PET-OMAD-S (machine-learned potential) run on ordered BaCl₀.₄Br₁.₆ [P4/n] finished: E_f = -2.4 eV/atom
PET-MAD-S 1.6 (machine-learned potential) run on tantalum niobium oxide (TaNbO₅) [Pm], +2% uniaxial strain parallel to [100] finished: E(ε) − E(0) = 2.848 meV atom⁻¹, uniaxial stress (tension positive) = 3.199 GPa
DFT-r2SCAN run on cobalt iridium silicide (Co₃Ir₂Si₁₀) [C2/m] finished: DOS near EF (about ±0.4 eV) = 0.307 states/eV per atom
PET-MAD-S 1.6 (machine-learned potential) run on KYPt2Sb2 [Pmm2] finished: E_f = -0.8 eV/atom